First-principles data

amorphous In-Ga-O with In:Ga = 3:1, In atom (bonded to 5 O; 3.75 Å from the defect) at an O vacancy holding one H (charge +1; as H on metal; the missing O was bonded to 2 In and 1 Ga; nearest metals Ga at 1.8 Å, In at 2.6 Å, In at 2.6 Å, Ga at 2.9 Å and In at 3.6 Å) / HSE06 on r2SCAN geometries (remark: such values missed their lab check, which had only other elements; a learned potential made the glass; the sign means little, as η is near 1) / ¹¹⁵In C_Q: 346 MHz
H3PO4-assisted Si-O hydrolysis step in aqueous etching of SiO2 (modeled by the Si(OSiH3)2Cl-OSiH3 cluster), explicit solvation by 3 further H2O, 1 mol dm⁻³ etchant, associative mechanism as an alternative to the lowest route found / ωB97M-V/SMD//B3LYP-D4 (remark: this method missed its lab check; a structure keeps a stray imaginary mode) / ΔG‡(25 °C, largest rise from reactants or any earlier minimum): 84.4 kJ mol⁻¹
tetragonal Al₃Ru₂ in I4/mmm, off-center Cl on the Ru site / r2SCAN + defect scattering theory (remark: not checked against measurements) / direction-averaged residual resistivity per atomic percent in the dilute limit: 61.9 μΩ cm per at.% / a-axis residual resistivity per atomic percent in the dilute limit: 49.5 μΩ cm per at.% / out-of-plane (c-axis) residual resistivity per at.%, dilute limit: 86.7 μΩ cm per at.%
dissociative attachment of a free electron to SnCl4 (gas phase, products SnCl3⁻ and Cl) / ωB97M-V//ωB97X-D3(BJ) (remark: not checked against measurements) / 0 K thermochemical threshold energy: -0.53 eV
P(ads) on the (Al,Sc)-terminated (111) face of Al3Sc, 1.1 P/nm², most stable site / rev-vdW-DF2 (remark: this method missed its lab check on pure metals) / adsorption energy of P relative to gas-phase PH3 − 3/2 H2 (negative = exothermic): -1.36 eV
CoCl2 adsorbed on Co/Si-terminated CoSi(100) / detailed balance with unit sticking on rev-vdW-DF2 (remark: this method missed its lab check on binding energies) / log₁₀ of the desorption rate coefficient in s⁻¹ at 200 °C: -23.7 / log₁₀ of the desorption rate coefficient in s⁻¹ at 300 °C: -16.4 / log₁₀ of the desorption rate coefficient in s⁻¹ at 400 °C: -11.4
Si→Ni substitution (Si in place of Ni) at the Σ3 (111)[1-10] symmetric tilt GB in CsCl-structure NiAl, one impurity atom per 0.57 nm² / RPBE (remark: not checked against measurements) / Rice-Wang change in work of separation per solute atom, solute at its most stable site on either fracture surface (negative if embrittling): -1.14 eV
Al in Fm-3m, (132) slab, unreconstructed (111) vicinal / RPBE on rescaled PBEsol geometries (remark: not checked against measurements) / surface energy γ: 0.90 J/m2; vs observed: Al (Fm-3m): mean surface energy = 1.14 J/m² (at 23-32% of melting temperature, possibly oxidized surface, void annealing)